Calculated properties

Within HSE06, Ca on Hf's site next to F on O's site in monoclinic HfO2 (P21/c) (charge 0, spin 1/2, on the O site with 3 Hf at a mean 2.08 Å, about C1 symmetry, nucleus: Ca with 1 F at 2.23 Å and 6 O at 2.25 to 2.38 Å, part of the defect, 2.35 Å from the atom with the most spin) (remark: this charge is never the stable one; the isotropic part lacks core polarization) is found to have an isotropic ⁴³Ca hyperfine coupling a of -10.7 MHz and an axial ⁴³Ca hyperfine coupling b (A∥ = a + 2b) of -2.56 MHz.
Within DD-PBE0 on HSE06 geometries, Ca(Si) in 4H-SiC (4H polytype, charge 0, spin 1, on the quasi-cubic site of Si, about Cs symmetry, nucleus: Ca with 5 C at 2.23 to 2.89 Å, part of the defect, 2.24 Å from the atom with the most spin) (remark: rough, as it's sensitive to the k-mesh; the isotropic part lacks core polarization) is found to have an isotropic ⁴³Ca hyperfine coupling a of -3.52 MHz and an axial ⁴³Ca hyperfine coupling b (A∥ = a + 2b) of 4.20 MHz.
Within DD-PBE0 on HSE06 geometries, the Ca(Al)–Ga(Al) complex in α-Al₂O₃ (charge 0, spin 1/2, about C1 symmetry, nucleus: Ca with 6 O at 2.08 to 2.32 Å, part of the defect, 4.13 Å from the atom with the most spin) (remark: the isotropic part lacks core polarization) is found to have an isotropic ⁴³Ca hyperfine coupling a of -9.02 MHz and an axial ⁴³Ca hyperfine coupling b (A∥ = a + 2b) of -2.79 MHz.